Simulation summary

compound & symmetry & case & theory & computed lowest direct bandgap [eV] \\
\hline
TaGaSeCl4 & C2, no. 5 & -3% uniaxial strain along [100], other dimensions held & GLLB-SC & 2.569 \\